Simulation summary

Compound & Symmetry & Theory & Result & experiment \\
\hline
P2S & Cmcm & HSE06+D3 & formation energy 0.00 eV per atom & P4S2 (phase not stated): formation enthalpy -104 kJ/mol, or -0.1796 eV/atom (298 K) \\
LiCaSb (lithium calcium antimonide) & Pnma, #62 & r2SCAN, averaged at 300 K & mean hole mass 0.31 mₑ & - \\